First-principles data

GGA-PBE run on GeSiO4 (Cm), Cm order with 50% unlike pairs finished: relative energy vs. the Cm ordering with 75% heteroatomic pairs = -0.993 meV atom⁻¹
MACE-MPA-0 (machine-learned potential) run on ordered Sn0.625Ge0.375 (Cm), Cm order with 62% unlike pairs finished: relative energy vs. the Cm ordering with 75% heteroatomic pairs = 7.946 meV atom⁻¹
PET-OMat-S (machine-learned potential) run on TaNbCN (Cm), Cm order with 62% unlike pairs finished: relative energy vs. the Cm ordering with 75% heteroatomic pairs = -0.383 meV atom⁻¹